Computed values

r2SCAN run on Y5Cu4Al (P4/mmm, No. 123) finished: B0 = 72 GPa